Simulation summary

Cmcm ZrTe5(010) on Im-3m W(110) by r2SCAN+rVV10 -> work of separation 1.58 J/m², shortest distance across 2.66 Å, contact potential -0.554 eV